Simulation summary

- Ti₃Zn₂N (P4₁32), (310) surface: r²SCAN+rVV10 work function 4.0 eV